PBEsol gives BaCa2Sn3O9 (P4/mmm) a hole mass (harmonic mean over directions) of 1.429 m_e.

optB88-vdW gives Al$_{4}$NiPt$_{2}$Co (I4mm, tetragonal) a net moment of 0.07 μB per atom.

PBE+D3(BJ) predicts that Al$_{3}$Ga$_{5}$Se$_{8}$ (P3m1, trigonal) has a mean electron mass of 0.49 electron masses.

LDA gives CuAu-ordered AlGaAs$_{2}$ (P-4m2, tetragonal) a volume of 22.5 Å³ per atom.

PET-OMat-S+D3(BJ) (machine-learned potential) predicts that Ga$_{5}$YN$_{6}$ (P-3m1, trigonal) has an energy of formation of -0.40 eV per atom.

PBE gives AlNbO4 (P-4m2) (remark: doubtful: it includes the strain energy of another functional's geometry) an energy of formation of -2.58 eV per atom.

PBEsol gives Ge$_{2}$Si (C2/m, monoclinic) (-0.5% biaxial strain parallel to (001)) a volume of 21.8 Å³ per atom.

LAK predicts that SnGe (Pmma, orthorhombic) (uniaxially strained by -1.6% along [100]) has a volume of 30.5 Å³ per atom.

rigid-ion Morse (force field) predicts that TiAl$_{2}$SrO$_{6}$ (R32, rhombohedral) has a volume of 10.6 Å³ per atom.

r²SCAN gives Nb$_{3}$TaAs$_{2}$P$_{2}$ (Cm, monoclinic) an energy of formation of -0.91 eV per atom.

PBEsol predicts that Ge$_{2}$SnN$_{4}$ (Pm, monoclinic) has a density of 5.613 g/cm³, a mean distance to the nearest neighbour of 1.878 Å, a lattice constant a of 8.171 Å, a lattice constant b of 3.191 Å, a lattice constant c of 8.216 Å and a β of the conventional cell of 117.9 °.

MACE-MPA-0 (machine-learned potential) gives KCuHgI4 (P222) an energy of formation of -0.72 eV per atom.

PBE predicts that GaV$_{4}$S$_{8}$ (F-43m, cubic) (remark: doubtful: the average over energy may be far from the value at the Fermi level itself, and can even change the other way) has a density of states within about 0.4 eV of the Fermi level of 0.405 states/eV per atom and a spin polarisation near the Fermi level of -27.24 %.

LDA predicts that Sr2HfNbO6 (P4/mmm) has a density of states within about 0.2 eV of the Fermi level of 0.211 states/eV per atom.

PBE predicts that Zr$_{2}$Hf$_{3}$C$_{2}$N$_{3}$ (R3m, rhombohedral) (+1.6% biaxial strain in (0001), no Poisson relaxation) has a density of states within about 0.2 eV of the Fermi level of 0.246 states/eV per atom, an energy relative to the unstrained cell of 11.14 meV/atom and a mean in-plane stress, positive in tension of 8.996 GPa.

PBE gives NaAsSSe (R3m, rhombohedral) a shear modulus (Hill average) of 26.15 GPa, a Young's modulus (Hill average) of 65.70 GPa, an elastic constant C11 of 92.58 GPa, an elastic constant C12 of 28.01 GPa and an elastic constant C13 of 24.53 GPa.